DFT results

Formula & Space group & Theory & Result \\
\hline
ScIrCuAl & F-43m & r2SCAN & reflectance (450 nm) 40 %; reflectance (550 nm) 37 %; reflectance (633 nm) 49 %; reflectance (650 nm) 53 % \\
C$_{10}$H$_{8}$CdN$_{2}$O$_{4}$S & P-42$_{1}$m & r²SCAN + SOC & valence spin splitting 0.00 meV; conduction spin splitting 0.00 meV \\
WFeRuZn & F-43m & r2SCAN & interband ε2 (3 eV) 29; interband ε2 (5 eV) 11 \\
PbPdIrO$_{6}$ & P-31c & r²SCAN shifted to the HSE06 gap & refractive index at 589 nm (across c) 3.36; refractive index at 589 nm (along c) 1.52 \\